Computed values

crystal & case & theory & remark & isotropic hyperfine parameter for ⁶⁹Ga [MHz] & ⁶⁹Ga principal HFCC (smallest in magnitude) [MHz] & intermediate-magnitude ⁶⁹Ga A-tensor principal component [MHz] & largest-magnitude principal component of the gallium-69 hyperfine interaction [MHz] \\
\hline
amorphous Ga-Zn oxide (Ga:Zn = 5:1) & Ga atom (neighbours O at 1.83, 1.84, 1.86 and 1.87 Å; nearest metal Ga at 3.06 Å; 2.59 Å from the defect) at interstitial H (charge 0; as unbonded H; nearest metals Zn at 2.4 Å, Ga at 2.6 Å, Ga at 2.7 Å, Ga at 2.7 Å and Ga at 2.8 Å) & DFT-r2SCAN & a learned potential made the glass; this method's Ga and In couplings were 30 to 70% too small in two measured radicals; the isotropic part lacks core polarization; this form is never the stable one in HSE06 & -42.6 & -41.3 & -43.0 & -43.7 \\
Ga$_{2}$O$_{3}$ in the amorphous phase & Ga atom (neighbours O at 1.83, 1.88, 1.89 and 1.89 Å; H at 2.19 Å; nearest metal Ga at 2.82 Å; 2.07 Å from the defect) at an O vacancy holding one H (charge 0; as H on metal; the missing O was bonded to 3 Ga; nearest metals Ga at 1.9 Å, Ga at 2.1 Å, Ga at 2.1 Å, Ga at 3.1 Å and Ga at 3.6 Å) & DFT-r2SCAN & not checked against measurements; a learned potential made the glass; this method's Ga and In couplings were 30 to 70% too small in two measured radicals; the isotropic part lacks core polarization; this form is never the stable one in HSE06 & 293 & 288 & 288 & 303 \\
amorphous Ga-Zn oxide (Ga:Zn = 1:1) & Ga atom (neighbours O at 1.81, 1.86, 1.87 and 1.92 Å; nearest metal Ga at 3.04 Å; 4.73 Å from the defect) at an O vacancy holding one H (charge 0; as H on metal; the missing O was bonded to 1 Ga and 3 Zn; nearest metals Zn at 1.8 Å, Zn at 1.9 Å, Ga at 1.9 Å, Ga at 2.9 Å and Zn at 3.0 Å) & LAK on r2SCAN geometries & not checked against measurements; a learned potential made the glass; it may ionize in a larger cell; the isotropic part lacks core polarization; this form is never the stable one in HSE06 & 116 & 114 & 114 & 120 \\
amorphous GaZnO_x (Ga/Zn = 1/2) & Ga atom (neighbours O at 1.82, 1.84 and 1.88 Å; nearest metal Zn at 3.02 Å; 1.88 Å from the defect) with the most spin in its sphere at an O vacancy holding one H (charge 0; as H on metal; the missing O was bonded to 1 Ga and 2 Zn; nearest metals Zn at 1.7 Å, Ga at 1.9 Å, Zn at 2.3 Å, Zn at 3.2 Å and Zn at 3.4 Å) & DFT-r2SCAN & not checked against measurements; a learned potential made the glass; it may ionize in a larger cell; this method's Ga and In couplings were 30 to 70% too small in two measured radicals; the isotropic part lacks core polarization; this form is never the stable one in HSE06 & 2005 & 1934 & 1935 & 2145 \\
amorphous GaZnO_x (Ga/Zn = 2/1) & Ga atom (neighbours O at 1.84, 1.84, 1.84 and 1.92 Å; nearest metal Ga at 3.03 Å; 4.82 Å from the defect) at an O vacancy (charge +1; the missing O was bonded to 2 Ga and 1 Zn; nearest metals Ga at 1.7 Å, Ga at 1.8 Å, Zn at 2.1 Å, Zn at 3.1 Å and Ga at 3.3 Å) & DFT-r2SCAN & not checked against measurements; a learned potential made the glass; this method's Ga and In couplings were 30 to 70% too small in two measured radicals; the isotropic part lacks core polarization; this form is never the stable one in HSE06 & 91.2 & 89.3 & 89.6 & 94.8 \\